Computed values

Crystal; Case; Functional; Remark; Mg 2p3/2 relative binding energy (substrate line set to zero) [eV]
bare MgO(100); "surface Mg atom (bonded to 5 O, and to F of the adsorbate; 0.1 Å above the adsorbate-free surface's top heavy atom; one of 4 alike) beside the adsorbed product of the step WF6 → WF5* + F*, coverage 0.71 per nm²"; HSE06 ΔSCF on r2SCAN+rVV10 geometries; "its lab check passed, but had no case like this; the product may have lower forms"; 0.73